DFT results

We ran DFT (PBEsol) on Ba3SrPd4Te4 (space group C2) (remark: doubtful: the gap is so narrow that the bands may be inverted) and found that its effective mass of electrons is 0.16 m_0.